Computed values

a dielectric-dependent hybrid + SOC gives LaAl0.75Sc0.25O3/Ba0.5Sr0.5TiO3 on SrTiO3(001) a valence-band edge of the first layer above that of the second layer of -0.278 eV, a computed bandgap of the first layer of 6.11 eV and a computed bandgap of the second layer of 3.30 eV.